Computed values

r2SCAN+rVV10 gives a neutral B atom on Ga's site in H-covered GaN(000-1) (H on three top atoms in four, 1.05 nm² cell) a Bader atomic charge of B in layer 2 of 2.24 e, a Bader charge of B in layer 4 of 2.20 e and a Bader atomic charge of B in layer 6 of 2.19 e.
r2SCAN+rVV10 gives interstitial B in GaAlSb2 [P-4m2] (an ordered alloy) a boron Bader net charge at a total defect charge of -1 of -0.61 e.